DFT results

O-site Te (Te_{O}) in cubic indium oxide (charge +1, spin 1/2, about C1 symmetry, nucleus: In with 5 O at 2.08 to 2.28 Å and 1 Te at 3.06 Å, 3.06 Å from the atom with the most spin) was studied in HSE06 (remark: this charge is never the stable one), where its ¹¹⁵In nuclear quadrupole coupling constant equals 172 MHz, its EFG asymmetry parameter η equals 0.57, its Voronoi spin population of the atom equals 0.086 electrons, its s-orbital spin population in the atom's PAW sphere equals 0.020 electrons, its spin-up minus spin-down p occupation in the atom's PAW sphere equals 0.017 electrons and its Nd↑ − Nd↓ in the atom's PAW sphere equals 0.009 electrons.